Calculated properties

DFT (r2SCAN) predicts that trigonal TiMnAs2 (P-3m1) has a shear modulus μ of 63 GPa and a tensile modulus of 153 GPa. r²SCAN+U gives triclinic RaMn23F48 (P1) a mean atomic volume of 13.2 A^3/atom. DFT (r2SCAN) gives orthorhombic CaHfO3 a net spin moment of 0.00 μB per atom. DFT (r2SCAN) predicts that the (001) facet of tetragonal Rb2CaF4 (I4/mmm) has a valence band maximum below the vacuum level of 6.76 eV. DFT (r2SCAN) gives Ba3Mo2O9 (R-3c) a net spin moment of 0.00 μB per atom. DFT (r2SCAN) gives the (210) facet of orthorhombic Pd4GaSi (Pnma) a work function of 4.81 eV. DFT (r2SCAN) predicts that orthorhombic Sc7CrHf16N16 (Fmmm) has a mean atomic volume of 13.9 A^3/atom. DFT-PBEsol predicts that orthorhombic NbMnB3 (Cmcm) has a bulk modulus B0 of 297 GPa.